Calculated properties

- La10Sn4O3 (space group I4/mmm, No. 139), wavelength: 555, thickness: 200: PBEsol, from the optical spectrum plasma energy of the free electrons 3.22 eV
- Nb8RhSi2Sb4 (space group I-42m, No. 121): r²SCAN, from the optical spectrum plasma energy of the free electrons 2.80 eV
- ScZrNi2Sn2 (space group R3m, No. 160): r²SCAN, from the optical spectrum plasma energy of the free electrons 2.57 eV
- YTh3 (space group Pm-3m, No. 221): r²SCAN+rVV10, from the optical spectrum plasma energy of the free electrons 4.97 eV
- Os3Sn7 (space group Im-3m, No. 229): r²SCAN, from the optical spectrum plasma energy of the free electrons 2.58 eV
- Na2ZnIn3 (space group R-3m): r²SCAN, from the optical spectrum plasma energy of the free electrons 5.77 eV
- Sc3Cu4Si4 (space group Immm, No. 71): r²SCAN, from the optical spectrum plasma energy of the free electrons 3.17 eV
- Ca2NiPd2 (space group Immm, No. 71): r²SCAN, from the optical spectrum plasma energy of the free electrons 3.41 eV
- Hf4MnZn3 (space group P4/mmm, No. 123): r²SCAN, from the optical spectrum plasma energy of the free electrons 2.68 eV
- HgCd3 (space group P63/mmc, No. 194): r²SCAN, from the optical spectrum plasma energy of the free electrons 7.57 eV
- low-temperature Mn4Al11: r²SCAN, from the optical spectrum plasma energy of the free electrons 2.45 eV
- Fe2Ni3 (space group C2/m, No. 12): r²SCAN, from the optical spectrum plasma energy of the free electrons 6.36 eV
- CaLa2Sb2 (space group P4/mbm, No. 127): r²SCAN+rVV10, from the optical spectrum plasma energy of the free electrons 1.52 eV
- ScNi5 (space group P6/mmm): r²SCAN, from the optical spectrum plasma energy of the free electrons 4.55 eV
- bcc Ta: r²SCAN, from the optical spectrum plasma energy of the free electrons 8.85 eV; vs experimental value: plasma energy = 6.2 eV
- Tm-123 (Ba2TmCu3O7), wavelength: 555, thickness: 200: PBEsol, from the optical spectrum plasma energy of the free electrons 3.23 eV
- Pr2WC2 (space group P42/mnm, No. 136): r²SCAN, from the optical spectrum plasma energy of the free electrons 2.38 eV
- Nd2Mg (space group Cmcm, No. 63): r²SCAN, from the optical spectrum plasma energy of the free electrons 2.67 eV
- Sc3HfN4 (space group Cmmm, No. 65): r²SCAN, from the optical spectrum plasma energy of the free electrons 5.17 eV
- Ag7Sn (space group P-6m2), wavelength: 633, thickness: 10: PBEsol, from the optical spectrum plasma energy of the free electrons 6.14 eV
- Ca3Pd4Ge4 (space group Immm, No. 71): r²SCAN, from the optical spectrum plasma energy of the free electrons 3.68 eV
- Ni2BiS (space group Pmma): r²SCAN, from the optical spectrum plasma energy of the free electrons 3.13 eV
- V6SiC3 (space group P21/m, No. 11): r²SCAN, from the optical spectrum plasma energy of the free electrons 2.64 eV
- CrB-type ZrAl: r²SCAN+rVV10, from the optical spectrum plasma energy of the free electrons 4.48 eV
- Ti3SiN2 (space group P63/mmc, No. 194), wavelength: 633, thickness: 10: PBEsol, from the optical spectrum plasma energy of the free electrons 3.18 eV
- Zr4AgIn3 (space group I4/mmm, No. 139): r²SCAN, from the optical spectrum plasma energy of the free electrons 3.96 eV
- BiSc4Te3 (space group R-3m, No. 166): r²SCAN, from the optical spectrum plasma energy of the free electrons 3.98 eV
- ZrHg (space group P4/mmm, No. 123): r²SCAN, from the optical spectrum plasma energy of the free electrons 5.64 eV
- Y4Bi3Te (space group I4/mmm, No. 139), wavelength: 555, thickness: 200: PBEsol, from the optical spectrum plasma energy of the free electrons 3.36 eV
- Sc8C3N (space group R-3m, No. 166): r²SCAN, from the optical spectrum plasma energy of the free electrons 2.29 eV
- Hf2Sb3Te (space group Pnnm, No. 58): r²SCAN+rVV10, from the optical spectrum plasma energy of the free electrons 1.97 eV
- Sc3Bi2Se (space group Fddd, No. 70): r²SCAN, from the optical spectrum plasma energy of the free electrons 3.17 eV